DFT results

SG4 gives Li₄Cu₅ (space group I4/mmm, No. 139) an electronic DOS in a window of about ±0.2 eV centered on the Fermi energy of 0.293 states/eV per atom.